Calculated properties

formula & space group & case & theory & remark & isotropic ²⁹Si hyperfine coupling a [MHz] & axial ²⁹Si hyperfine coupling b (A∥ = a + 2b) [MHz] \\
\hline
4H-CSi & P63mc & titanium-nitrogen pair (Ti_Si–N_i), 4H polytype, charge 0, spin 1/2, on the quasi-cubic site of Si, about Cs symmetry, nucleus: Si with 4 C at 1.85 to 1.89 Å, 2.65 Å from the atom with the most spin, mean of 2 alike & PBEsol on HSE06 geometries & the isotropic part lacks core polarization & -86.1 & -13.1 \\
diamond cubic Si & Fd-3m & zinc-nickel pair (Zn_Si–Ni_i), charge -1, spin 1/2, about Cs symmetry, nucleus: Si with 4 Si at 2.36 Å, 5.88 Å from the atom with the most spin, mean of 2 alike & PBEsol on HSE06 geometries & the isotropic part lacks core polarization & -16.2 & -2.41 \\